Computed values

orthorhombic CuGe₃As₄ (space group Pmn2₁) by DFT-r2SCAN -> average DOS within approximately ±0.4 eV of the Fermi level 0.246 states/eV per atom
hexagonal LaNi₂In (space group P6₃/mmc), lanthanum-site strontium, 1-in-8 replacement by HSE12 -> average DOS within approximately ±0.4 eV of the Fermi level 0.490 states/eV per atom
tetragonal TiTaWRu (space group P4mm), titanium-site manganese, 1-in-8 replacement by DFT-r2SCAN -> average DOS within approximately ±0.4 eV of the Fermi level 0.579 states/eV per atom, spin polarization P close to the Fermi level 8.78 %, total spin moment ms of the cell 2.444 Bohr magnetons, largest atomic spin magnetic moment 3.238 Bohr magnetons
tetragonal ordered Ta₀.₅Nb₀.₅Ru (space group P4/mmm) by DFT-PBEsol -> average DOS within approximately ±0.4 eV of the Fermi level 1.040 states/eV per atom, formation energy referenced to the P4/mmm phases of TaRu and NbRu 0.096 meV per atom
tetragonal Ta₂MnAu₉ (space group P4/mmm) by N12 -> average DOS within approximately ±0.4 eV of the Fermi level 1.216 states/eV per atom, spin polarization P close to the Fermi level -18.99 %, largest atomic spin magnetic moment 3.975 Bohr magnetons
LaIrSn (space group P31m), As substituting for Sn, 1 in 9 by DFT-r2SCAN -> average DOS within approximately ±0.4 eV of the Fermi level 0.510 states/eV per atom
hexagonal Ca₂AuCuP₂ (space group P6̄m2), gold-site manganese, 1-in-4 replacement by DFT-HSE06 -> average DOS within approximately ±0.4 eV of the Fermi level 0.226 states/eV per atom, spin polarization P close to the Fermi level -16.68 %, total spin moment ms of the cell 4.159 Bohr magnetons, largest atomic spin magnetic moment 3.561 Bohr magnetons
triclinic Y₆SbP₂Se₃ (space group P1̄), phosphorus-site sulfur, 1-in-6 replacement by DFT-r2SCAN -> average DOS within approximately ±0.4 eV of the Fermi level 0.331 states/eV per atom
rhombohedral SrMg₉Y₂ (space group R3̄m), neutral vacancy on the strontium sublattice, periodic cell with 48 atoms by DFT-HSE06 -> average DOS within approximately ±0.4 eV of the Fermi level 0.663 states/eV per atom
tetragonal NdPdSb₂ (space group P4/nmm) by DFT-r2SCAN -> average DOS within approximately ±0.4 eV of the Fermi level 0.899 states/eV per atom, spin polarization P close to the Fermi level 37.48 %, largest atomic spin magnetic moment 2.896 Bohr magnetons
hexagonal Y₆FeIn₂ (space group P6̄2m), indium-site gallium, 1-in-6 replacement by r2SCAN+rVV10 -> average DOS within approximately ±0.4 eV of the Fermi level 0.809 states/eV per atom, spin polarization P close to the Fermi level 26.45 %, total spin moment ms of the cell 3.87 Bohr magnetons, largest atomic spin magnetic moment 2.653 Bohr magnetons
hexagonal YAuSi (space group P6₃mc), yttrium-site lanthanum, 1-in-8 replacement by DFT-r2SCAN -> average DOS within approximately ±0.4 eV of the Fermi level 0.397 states/eV per atom
Zr3Au2In (space group P4/mmm), neutral In vacancy, 24-atom cell by MS-B86bl -> average DOS within approximately ±0.4 eV of the Fermi level 0.997 states/eV per atom
orthorhombic BaPdZnSb₂ (space group Cmme) by WC -> average DOS within approximately ±0.4 eV of the Fermi level 0.290 states/eV per atom
tetragonal Ba₂MgAl₇ (space group P4̄m2) by r2SCAN+SOC -> average DOS within approximately ±0.4 eV of the Fermi level 0.268 states/eV per atom
FeNi2GeO6 (space group R3), Sb substituting for Ge, 1 in 4 by DFT-r2SCAN (remark: doubtful) -> average DOS within approximately ±0.4 eV of the Fermi level 0.229 states/eV per atom, spin polarization P close to the Fermi level 97.69 %, total spin moment ms of the cell 33 Bohr magnetons, largest atomic spin magnetic moment 3.995 Bohr magnetons
HfPd4Te5Se5 (space group P3m1), neutral Te vacancy (site 3 of 5), 45-atom cell by DFT-HSE06 -> average DOS within approximately ±0.4 eV of the Fermi level 0.307 states/eV per atom
Ti3Zn2O (space group P4132) by r2SCAN+rVV10 -> average DOS within approximately ±0.4 eV of the Fermi level 0.811 states/eV per atom
hexagonal BaSrRh₆Zn₄ (space group P6/mmm) by DFT-PBEsol -> average DOS within approximately ±0.4 eV of the Fermi level 1.073 states/eV per atom, modulus of rigidity (Hill average) 52.22 GPa, modulus of elasticity (Hill average) 137.9 GPa, c11 180.9 GPa, c12 97.21 GPa, c13 91.76 GPa
tetragonal YB₄ (space group P4/mbm), yttrium-site silver, 1-in-8 replacement by DFT-r2SCAN -> average DOS within approximately ±0.4 eV of the Fermi level 0.127 states/eV per atom
HfTa3N6 (space group P21/m), C substituting for N (site 6 of 6), 1 in 24 by DFT-PBEsol -> average DOS within approximately ±0.4 eV of the Fermi level 0.160 states/eV per atom
L12 TiPt₃ (space group Pm3̄m), titanium-site chromium, 1-in-8 replacement by DFT-PBEsol (remark: doubtful) -> average DOS within approximately ±0.4 eV of the Fermi level 0.572 states/eV per atom
Ti12InSn3 (space group Pmmm), neutral Ti vacancy (site 3 of 5), 32-atom cell by DFT (LDA) -> average DOS within approximately ±0.4 eV of the Fermi level 1.514 states/eV per atom
monoclinic ordered Zr₀.₇₅Ti₀.₂₅N (space group C2/m), nitrogen-site oxygen (next to 2 Ti and 4 Zr), 25% O substitution by DFT-r2SCAN -> average DOS within approximately ±0.4 eV of the Fermi level 0.383 states/eV per atom
tetragonal Co₅Cu₂Al₇ (space group P4/mmm), aluminum-site zinc (site 1 of 4), 14.3% Zn substitution by DFT (LDA) -> average DOS within approximately ±0.4 eV of the Fermi level 0.420 states/eV per atom
CsCl-type IrAl, iridium-site platinum, 1-in-16 replacement by DFT-PBEsol -> average DOS within approximately ±0.4 eV of the Fermi level 0.421 states/eV per atom
hexagonal SrNb₆Sn₆ (space group P6/mmm), neutral niobium antisite on the tin site (site 3 of 3), periodic cell with 26 atoms by DFT-r2SCAN -> average DOS within approximately ±0.4 eV of the Fermi level 0.569 states/eV per atom
tetragonal Ni₂CuAl (space group I4̄m2), nickel-site cobalt (site 1 of 2), 1-in-16 replacement by DFT-PBEsol -> average DOS within approximately ±0.4 eV of the Fermi level 0.767 states/eV per atom, spin polarization P close to the Fermi level -4.14 %
monoclinic Cs₂TaBr₂I₄ (space group C2/m), cesium-site barium, 1-in-8 replacement by r2SCAN+D3(BJ) -> average DOS within approximately ±0.4 eV of the Fermi level 0.719 states/eV per atom
tetragonal Sr₂Ir₃CuGa₄ (space group P4̄m2), strontium-site calcium, 25% Ca substitution by AM05 -> average DOS within approximately ±0.4 eV of the Fermi level 0.466 states/eV per atom
AgCu5 (space group P4/mmm), neutral Cu vacancy (site 1 of 3), 54-atom cell by DFT-HSE06 -> average DOS within approximately ±0.4 eV of the Fermi level 0.231 states/eV per atom
trigonal Zr₃RuAl₃Ge₂ (space group P31m), germanium-site indium, 1-in-6 replacement by optB88-vdW -> average DOS within approximately ±0.4 eV of the Fermi level 0.543 states/eV per atom